Computed values

LDA predicts that the (0001) surface of TaZn3 (space group P63/mmc) (6.7 Å film) has a density of states within about 0.2 eV of the Fermi energy of 0.959 states/eV per atom.

r2SCAN+SOC predicts that the PtGaAl4 (110) surface (space group No. 141) (10.5 Å thick) has a density of states within about 0.2 eV of the Fermi energy of 0.328 states/eV per atom.

vdW-DF3-opt2 predicts that the ZrNi4P2 (001) surface (space group No. 136) (8.9 Å thick) has a density of states within about 0.2 eV of the Fermi energy of 0.761 states/eV per atom.

HSE06 gives the SrSc4Ni5 (110) surface (space group No. 123) (6.8 Å thick) a density of states within about 0.2 eV of the Fermi energy of 0.449 states/eV per atom.

PBEsol predicts that the Ni3Fe (100) surface (space group No. 129) (3.7 Å thick) has a density of states within about 0.2 eV of the Fermi energy of 1.448 states/eV per atom, a spin polarisation of the electronic states near the Fermi level of -76.26 % and a maximum local spin moment of 2.807 μB.

r2SCAN predicts that a (110) thin film of Y4RuCu3 (slab thickness of about 7 Å) has a density of states within about 0.2 eV of the Fermi energy of 0.745 states/eV per atom.

r2SCAN+SOC gives the SnGe2 (001) surface (space group No. 63) (d_slab = 6.9 Å, hydrogen termination) a density of states within about 0.2 eV of the Fermi energy of 0.033 states/eV per atom.

SCAN+rVV10 predicts that Y6Al2N (space group No. 225) has a density of states within about 0.2 eV of the Fermi energy of 0.792 states/eV per atom.

r2SCAN predicts that Hf2MoIn (space group No. 123) has a density of states within about 0.2 eV of the Fermi energy of 0.505 states/eV per atom and a mean carrier speed at the Fermi energy of 4.477 10⁵ m/s.

LDA gives Ti2CoGa (space group No. 123) a density of states within about 0.2 eV of the Fermi energy of 1.193 states/eV per atom and a mean carrier speed at the Fermi energy of 1.943 10⁵ m/s.

HSE06 gives the YAgCu (110) surface (space group No. 107) (5.0 Å thick) a density of states within about 0.2 eV of the Fermi energy of 0.583 states/eV per atom.

HSE06 gives the (100) surface of La3FeC3 (space group Cmcm) (8.6 Å film) a density of states within about 0.2 eV of the Fermi energy of 0.276 states/eV per atom, a spin polarisation of the electronic states near the Fermi level of 62.72 % and a maximum local spin moment of 1.843 μB.

r2SCAN gives the BaSrPdAl (11-20) surface (space group No. 160) (6.6 Å thick) a density of states within about 0.2 eV of the Fermi energy of 0.912 states/eV per atom.

HSE06 gives the Au6CuAl2 (001) surface (space group No. 69) (12.4 Å thick) (remark: doubtful) a density of states within about 0.2 eV of the Fermi energy of 0.278 states/eV per atom.

r2SCAN gives Ta2NbRu2Cu (space group No. 99) a density of states within about 0.2 eV of the Fermi energy of 0.636 states/eV per atom.

LDA predicts that the SrCoSi (100) surface (space group No. 129) (5.8 Å thick) has a density of states within about 0.2 eV of the Fermi energy of 0.855 states/eV per atom.

LDA predicts that Ba3SnCl2 (space group No. 71) has a density of states within about 0.2 eV of the Fermi energy of 0.267 states/eV per atom.

LDA gives RuPt4Pd (space group P4/mmm) a density of states within about 0.2 eV of the Fermi energy of 1.381 states/eV per atom.

BEEF-vdW gives the La2Ni2GeSi (11-20) surface (space group No. 187) (4.1 Å thick) a density of states within about 0.2 eV of the Fermi energy of 1.230 states/eV per atom.

PBEsol+D3(BJ) predicts that an ultrathin sheet of AgCuS6 (space group No. 12) (2-layer stack) has a density of states within about 0.2 eV of the Fermi energy of 0.337 states/eV per atom.

PBEsol gives YScIrZn (space group F-43m) a density of states within about 0.2 eV of the Fermi energy of 0.551 states/eV per atom, a mean carrier speed at the Fermi energy of 5.388 10⁵ m/s, a Hill-averaged shear modulus GH of 33.62 GPa, an E_VRH of 91.84 GPa, an elastic stiffness c11 of 157.5 GPa and an elastic stiffness c12 of 92.50 GPa.

LDA predicts that the BaFe2Se4 (100) surface (space group No. 87) (11.5 Å thick) has a density of states within about 0.2 eV of the Fermi energy of 1.055 states/eV per atom, a spin polarisation of the electronic states near the Fermi level of 9.30 % and a maximum local spin moment of 1.804 μB.

MS-B86bl gives the Pd5Zn (10-10) surface (space group No. 189) (12.3 Å thick) a density of states within about 0.2 eV of the Fermi energy of 1.622 states/eV per atom.

PBEsol gives the Sc6CN2 (100) surface (space group No. 12) (6.9 Å thick) a density of states within about 0.2 eV of the Fermi energy of 0.884 states/eV per atom.

OFR2 gives the La3Pt2NiIn3 (10-10) surface (space group No. 189) (19.7 Å thick) a density of states within about 0.2 eV of the Fermi energy of 0.823 states/eV per atom.

rMS-RPBEl gives a (101) thin film of W2Cr (thickness ≈ 12 Å, indexed as {310} in the underlying cubic cell, Mo substituted for the outermost W) a density of states within about 0.2 eV of the Fermi energy of 0.700 states/eV per atom.

r2SCAN+SOC predicts that SrZn2In (space group No. 160) has a density of states within about 0.2 eV of the Fermi energy of 0.407 states/eV per atom and a mean carrier speed at the Fermi energy of 6.751 10⁵ m/s.

PBEsol predicts that the (101) surface of V3B2 (space group P4/mbm) (9.2 Å film) has a density of states within about 0.2 eV of the Fermi energy of 0.586 states/eV per atom.

HSE12s predicts that the (001) surface of FeAuZn (space group P4/nmm) (9.5 Å film) has a density of states within about 0.2 eV of the Fermi energy of 0.308 states/eV per atom, a spin polarisation of the electronic states near the Fermi level of -30.68 % and a maximum local spin moment of 3.263 μB.

r2SCAN gives the Y2Hf2N3 (001) surface (space group No. 12) (10.9 Å thick) a density of states within about 0.2 eV of the Fermi energy of 0.457 states/eV per atom.

HISS gives a (11-20) film of PdSe2 (about 8 Å thick, with Pt for the outermost Pd) a density of states within about 0.2 eV of the Fermi energy of 0.505 states/eV per atom.

GAM gives the Hf3Mn2Ir (101) surface (space group No. 123) (12.0 Å thick) a density of states within about 0.2 eV of the Fermi energy of 0.619 states/eV per atom, a spin polarisation of the electronic states near the Fermi level of -27.17 % and a maximum local spin moment of 4.087 μB.